Calculated properties

When In5P2As3 in Cm is calculated with GFN1-xTB (tight binding), the elastic Debye temperature θD is 205.6 K.
When L21 SnCo2Fe is calculated with DFT-PBEsol, the elastic Debye temperature θD is 342.5 K.